DFT results

According to HSE, a nearest-neighbor Sr$_{Hf}$–W$_{Hf}$ pair in monoclinic HfO$_{2}$ (charge -2, spin 1, about C1 symmetry, nucleus: Hf with 7 O at 2.04 to 2.24 Å, 3.39 Å from the atom with the most spin) (remark: hardly checked against measurements for such a metal; the isotropic part lacks core polarization) has a Hf-177 isotropic HFCC of 8.47 MHz and a ¹⁷⁷Hf dipolar HFC A$_{dip}$ (A∥ = A$_{iso}$ + 2A_dip) of 0.25 MHz.